DFT results

When Ge2 Ni3 Pd1 Si2 (Pm) is calculated with DFT (r2SCAN) (remark: doubtful: it includes the strain energy of another functional's geometry), the E_form is -0.4 eV/atom.

When Mn3Cu3HgAl5 (P4mm) is calculated with DFT (PBE) (remark: doubtful: it includes the strain energy of another functional's geometry), the E_form is -0.1 eV/atom.

When Cd1 Mo1 Ta2 (Fm-3m) is calculated with r²SCAN+SOC, the E_form is 0.2 eV/atom.

When ordered Sn0.25Si0.75O2 (C2/m) (C2/m ordering) is calculated with DFT (PBEsol), the E_form is -2.4 eV/atom.

We ran SevenNet-l3i5 (machine-learned potential) on Cd2 Pb1 S3 (Imm2) and found that its E_form is -0.5 eV/atom.

We ran DFT (PBEsol) on Ge2Si3C5 (R3m) and found that its E_form is 0.0 eV/atom.

When Co1 Mn1 P1 (P-62m) is calculated with DFT (PBE) (remark: doubtful: it includes the strain energy of another functional's geometry), the E_form is -0.6 eV/atom.

We ran DFT (PBE) on O6 V3 Y1 (R3) and found that its E_form is -2.5 eV/atom.

When Co1 Mo7 (Cmmm) is calculated with MACE-MPA-0 (machine-learned potential), the E_form is 0.1 eV/atom.

We ran DFT (PBE) on Ag3 Ni3 Sn2 (Pmm2) and found that its E_form is 0.0 eV/atom.

When ordered In0.5Sc0.5N (P4/mmm) is calculated with PET-MAD-S 1.6 (machine-learned potential), the E_form is -1.0 eV/atom.

When Al1 O3 V1 (R3c) (moments aligned ferromagnetically) is calculated with DFT (PBE), the E_form is -2.5 eV/atom.

When Al1 As2 Hf1 Tl1 (P-4m2) is calculated with rSCAN (remark: doubtful: it includes the strain energy of another functional's geometry), the E_form is -0.3 eV/atom.

When PtPdGeSi (Pm) is calculated with DFT (PBEsol), the E_form is -0.6 eV/atom.

When Hg3 Sb1 (Pm-3m) is calculated with PET-OMat-S (machine-learned potential), the E_form is 0.2 eV/atom.

When CaTi3O6 (P4/mmm) is calculated with MACE-MPA-0 (machine-learned potential), the E_form is -2.8 eV/atom.

We ran DFT-LDA on Hf1 Mo1 O4 (P21/c) (remark: doubtful: it includes the strain energy of another functional's geometry) and found that its E_form is -3.0 eV/atom.

We ran MACE-MPA-0 (machine-learned potential) on Y2HfGeO7 (Cm) and found that its E_form is -3.2 eV/atom.

When Al6 Co1 Cu4 Rh1 (P2/m) is calculated with SevenNet-l3i5 (machine-learned potential), the E_form is -0.3 eV/atom.

We ran PET-OMAD-S (machine-learned potential) on Ga1 N3 Sc1 Y1 (Imm2) and found that its E_form is -1.3 eV/atom.

When ordered Pb2Sn0.25Si0.25Ge0.5 (I4/mmm) is calculated with optB88-vdW (remark: doubtful: it includes the strain energy of another functional's geometry), the E_form is 0.2 eV/atom.

When ordered In0.5Ga0.5S (P-6m2) is calculated with rev-vdW-DF2, the E_form is -0.6 eV/atom.

We ran DFT (PBE) on InB2N2P (P3m1) (remark: doubtful: it includes the strain energy of another functional's geometry) and found that its E_form is 0.1 eV/atom.

When In1 Se4 Ta4 Te4 (F-43m) is calculated with PET-MAD-S 1.6 (machine-learned potential), the E_form is -0.7 eV/atom.

We ran DFT-LDA on Ge1 Si11 (C2) and found that its E_form is 0.0 eV/atom.

When Fe3 Mn1 (C2/m) is calculated with PW91 (remark: doubtful: it includes the strain energy of another functional's geometry), the E_form is 0.0 eV/atom.

When Mn3Co (P4/mmm) is calculated with DFT (PBE) (remark: doubtful), the E_form is 0.0 eV/atom.

We ran DFT-LDA on lanthanum indate (P3m1) and found that its E_form is -2.7 eV/atom.

When MoNiGe4 (R-3m) is calculated with DFT (r2SCAN), the E_form is 0.1 eV/atom.

When Ge3 S2 Se1 (P-3m1) is calculated with DFT (r2SCAN), the E_form is -0.1 eV/atom.

When ordered CdS0.5Se0.5 (Cc) is calculated with PBE+D3(BJ), the E_form is -0.6 eV/atom.

We ran DFT (PBE) on ordered In0.2Ga0.8Sb (R3m) and found that its E_form is -0.2 eV/atom.